Computed values

compound  symmetry  case  functional  electronic DOS in a window of about ±0.4 eV centered on the Fermi energy [states/eV per atom]
ordered Zr0.5Ti0.5Ni2  Cmmm  -  TM  0.935
Ag3Al  Pmmn  -  PBEsol  0.301
AuAl  P21/m  -  PBEsol  0.227
ordered Zr4CuAs0.5P0.5  P4/m  2 + 2 superlattice  LDA  0.935